First-principles data

formula, space group, method, shear modulus of elasticity [GPa], elastic modulus [GPa]
beta-V2N, P-31m, DFT-r2SCAN, 151, 385